Calculated properties

Task: estimate the optB88-vdW//rev-vdW-DF2 result for Cu(iPr-amd) adsorbed on Al-terminated θ-CuAl2(001) precovered with 15.9 Al per nm² (1.83 nm² cell, iPr-amd: N,N'-diisopropylacetamidinate) (remark: the same calculation in rev-vdW-DF2 missed its lab check on clean surfaces).
Answer: adsorbate binding energy (negative = attractive) -4.70 eV and shift in adsorption energy vs. the clean surface (positive if weaker) -0.27 eV

Q: What does rev-vdW-DF2 give for MoI4 adsorbed on Mo(321) (remark: this method missed its lab check; some starts fell apart, so it may be short-lived)?
A: The adsorbate binding energy (negative = attractive) is -6.91 eV and the formation energy relative to Mo(s), HI(g) and H₂(g) is -7.85 eV.

Task: estimate the r²SCAN+rVV10 result for SiH₄ adsorbed on a bare AlN(10-10) slab (adsorbed without dissociation, 1.08/nm²) (remark: not checked against measurements; at best metastable, as a reacted form is lower in r2SCAN+rVV10).
Answer: electronic adsorption energy ΔE_ads, exothermic negative -0.58 eV

Task: estimate the rev-vdW-DF2//r²SCAN+rVV10 result for Sn(NMe2)4 adsorbed on a free sheet of graphene (coverage 0.77 per nm², intact) (remark: not checked against measurements).
Answer: electronic adsorption energy ΔE_ads, exothermic negative -0.66 eV

Task: estimate the rev-vdW-DF2//r²SCAN+rVV10 result for Cl₂ adsorbed on silicon (100)-(2×1) with one OH and one H on every dimer, the OH groups lined up on the same side of the row (adsorbed without dissociation, 0.85/nm²) (remark: not checked against measurements; at best metastable, as a reacted form is lower in r2SCAN+rVV10).
Answer: electronic adsorption energy ΔE_ads, exothermic negative -0.39 eV

Task: estimate the HSE06-D3//r²SCAN+rVV10 result for HfBr₄/m-WO₃(001) (clean surface) (adsorbed without dissociation, 0.92/nm²) (remark: not checked against measurements).
Answer: electronic adsorption energy ΔE_ads, exothermic negative -1.71 eV

Q: What does optB88-vdW//rev-vdW-DF2 give for Rh(111) with adsorbed BH₂Cl (remark: the same calculation in rev-vdW-DF2 missed its lab check; some starts fell apart, so it may be short-lived)?
A: The adsorbate binding energy (negative = attractive) is -2.07 eV and the energy of formation from BH₃(g), HCl(g) and H₂(g) is -3.03 eV.

Q: What does RPBE//rev-vdW-DF2 give for CH₃CHCH₂ adsorbed on δ-Ni₂Si(100) (b < a < c setting) with Ni termination (remark: the same calculation in rev-vdW-DF2 missed its lab check)?
A: The adsorbate binding energy (negative = attractive) is -0.62 eV and the formation energy ΔEf with respect to gaseous CH₄ and H₂ is 2.42 eV.

Task: estimate the r²SCAN+rVV10 result for Al(NEt2)3 adsorbed on hydroxylated α-Al2O3(0001), with 15.3 bridging OH per nm² (coverage 0.73 per nm², intact) (remark: not checked against measurements; counts from the monomer, though the vapour can be largely dimers; a bond of the surface opens).
Answer: electronic adsorption energy ΔE_ads, exothermic negative -1.75 eV

Task: estimate the HSE06-D3//r²SCAN+rVV10 result for HfCl₄ adsorbed on an α-cristobalite SiO₂(101) slab carrying 4.9 NH₂ per nm² (adsorbed without dissociation, 0.61/nm²) (remark: not checked against measurements; the surface is metastable, as it has a lower form).
Answer: electronic adsorption energy ΔE_ads, exothermic negative -1.81 eV

Task: estimate the rev-vdW-DF2 result for F adatom on a bare Nb(110) slab (θ = 0.81 nm⁻²) (remark: the same calculation in r2SCAN+rVV10 missed its lab check).
Answer: electronic adsorption energy ΔE_ads, exothermic negative -5.85 eV and adsorption energy using one-half the total energy of free F₂ as the zero -4.67 eV

Q: What does rev-vdW-DF2//r²SCAN+rVV10 give for CF₂ on the clean rutile SnO₂(110) surface (adsorbed without dissociation, 0.78/nm²) (remark: not checked against measurements; electrons probably enter the slab's conduction band, so it's sensitive to the cell and method; a lower structure may have been missed; depends on the slab's thickness; a bond of the surface opens)?
A: The electronic adsorption energy ΔE_ads, exothermic negative is -3.24 eV.